Computed values

Crystal	Symmetry	Case	Theory	Remark	Magnetic moment per atom [μB per atom]
MnGa$_4$	Im$\bar{3}$m	shear strain of +4.5% between the [110] and [001] directions	DFT (PBEsol)	not the ground state	0.1
Pr3Sn	Pm-3m	-	PBEsol+SOC	-	2.0